Calculated properties

crystal	system	functional	remark	shortest bond length Ir-Ir [Å]	longest bond length Ir-Ir [Å]	bond length Ir-C (to the adsorbate) [Å]	bond length Ir-Co (to the adsorbate) [Å]
Ir(111) with a quarter monolayer of O adsorbed at fcc hollows in a (2×2) pattern	surface Ir atom (bonded to 9 Ir, and to C and Co of the adsorbate; 1.1 Å below the adsorbate-free surface's top heavy atom; one of 2 alike) beside reacted dicobalt hexacarbonyl tert-butylacetylene (split into C10H10Co2O4 (on Ir), CO (on Ir and O) and CO2 (with O from the slab, with no bond to the surface)), surface coverage 0.98 nm⁻²	r2SCAN+rVV10	other products may be lower	2.73	2.81	2.00	3.07